Simulation summary

[r2SCAN] Ta₂NbV₃N₆ (P6̄, No. 174), +3% biaxial strain in the (0001) plane, other dimensions held: theoretical VBM–CBM gap = 0.00 eV
[LDA] HfWGeSiO₈ (P1̄, No. 2): volume per atom = 10.0 Å³ per atom
[r2SCAN+D3(BJ)] SnZnO₂ (P4mm, No. 99): volume per atom = 15.5 Å³ per atom
[r2SCAN+D3(BJ)] wurtzite aluminum antimonide, -2.25% uniaxial strain along [0001], other dimensions held: energy relative to the unstrained structure = 6.202 meV per atom, uniaxial stress σ (positive in tension) = -2.889 GPa
[PBEsol] ordered In₀.₈Ga₀.₂Sb (Imm2, No. 44), +2.4% shear strain between [010] and [100]: average distance from each atom to its closest neighbor = 2.754 angstrom, shortest Ga–X distance (X in the first shell) = 2.656 angstrom, distance from Ga to its farthest first-shell neighbor = 2.703 angstrom
[PBE] YScInN₃ (I4mm, No. 107): bulk modulus K = 162 GPa
[PBEsol] InAlGe (P6₃/mmc, No. 194), at 4 GPa: volume per atom = 19.3 Å³ per atom
[optB88-vdW] InGa₂AlO₆ (Cm, No. 8): effective mass of electrons = 0.25 m_e
[SevenNet-0 (machine-learned potential)] CSi2O6 (C222): frequency of the lowest Γ-point optical mode (negative values denote imaginary frequencies) = -133.5 cm⁻¹
[BLYP] Au2AgSn (P-6m2), +1.6% biaxial strain in the (0001) plane, other dimensions held: electronic density of states near the Fermi level (within about 0.2 eV) = 0.477 states/eV per atom, mean carrier speed at the Fermi energy = 7.574 10⁵ m/s, energy relative to the unstrained structure = 3.405 meV per atom, average in-plane stress (tensile positive) = 1.512 GPa
[PBE] InGa₃Al₂N₆ (P4̄m2, No. 115), +3% biaxial strain in the (001) plane: εs = 11.4
[PBEsol] Na6S5O (P31m), -1% biaxial strain in the (0001) plane: theoretical VBM–CBM gap = 0.87 eV
[PBEsol] MnHfSi (Cmcm): calculated density = 9.919 g/cm^3, average distance from each atom to its closest neighbor = 2.468 angstrom, lattice constant a = 3.458 angstrom, lattice parameter b = 9.681 angstrom, c-axis lattice parameter = 5.231 angstrom, average distance from the Hf site to its 4 nearest neighbors = 2.728 angstrom
[LDA] germanium dioxide (GeO₂) (I4/mmm, No. 139): theoretical smallest direct gap = 2.683 eV [measured: GeO2 (rutile, P42/mnm): band gap = 4.6 eV]
[PBEsol] NbMoSe₃S (P3m1, No. 156) (remark: doubtful: it includes the strain energy of another functional's geometry): ΔEf = -0.80 eV/atom
[PBE] Co₃Ni₂Ru (P3̄m1, No. 164): calculated density = 9.486 g/cm^3, average distance from each atom to its closest neighbor = 2.499 angstrom, lattice constant a = 2.546 angstrom, c-axis lattice parameter = 12.32 angstrom, average distance from the Ru site to its 12 nearest neighbors = 2.570 angstrom